DFT results

At the r2SCAN+rVV10 level, CaLa2PtO in #123 shows a near-Fermi-level density of states (DOS, window half-width ≈ 0.2 eV) of 0.669 states/eV per atom. At the r2SCAN-L level, CaFe2SiP in #107 shows a near-Fermi-level density of states (DOS, window half-width ≈ 0.2 eV) of 0.791 states/eV per atom. At the DFT-LDA level, Ti2VB2 in #127 shows a near-Fermi-level density of states (DOS, window half-width ≈ 0.2 eV) of 0.893 states/eV per atom. According to WC, Hf2Sn in #194 (remark: doubtful) has a near-Fermi-level density of states (DOS, window half-width ≈ 0.2 eV) of 0.419 states/eV per atom.